Calculated properties

LuScMnFe₃C₄ [C2, no. 5] by DFT (r2SCAN) => mean distance from Mn to its 4 nearest neighbours 1.908 Å, mean distance from Fe to its 4 nearest neighbours 1.914 Å
Mn₃CuO₄ [Fmmm, no. 69] by DFT (r2SCAN) => mean distance from Mn to its 4 nearest neighbours 1.925 Å
CaMnFeC₂ [Fdd2, no. 43] by DFT (PBEsol) => mean distance from Mn to its 4 nearest neighbours 1.919 Å